DFT results

With r²SCAN with semicore states, we obtain for an O atom (bonded to 4 Zn at 1.91 to 2.08 Å) in a-InGaZnO4 model prepared by cooling at 270 K/ps (defect-free, melt-quenched sample 2) (remark: such values missed their lab check; a learned potential made the glass) a NQCC C_Q for ¹⁷O of 2.87 MHz.

Calculations on an O atom (neighbours In at 2.04 Å (which has 6 O), In at 2.06 Å (5 O), In at 2.07 Å (3 O); 3.63 Å from the defect) at an O vacancy (charge 0; the missing O was bonded to 4 In; nearest metals In at 1.8 Å, In at 2.2 Å, In at 2.3 Å, In at 2.4 Å and Ga at 3.6 Å) in amorphous In-Ga oxide (In:Ga = 3:1) with HSE06 on r²SCAN geometries (remark: such values missed their lab check; a learned potential made the glass) yield a NQCC C_Q for ¹⁷O of 4.99 MHz and an EFG asymmetry parameter η of 0.54.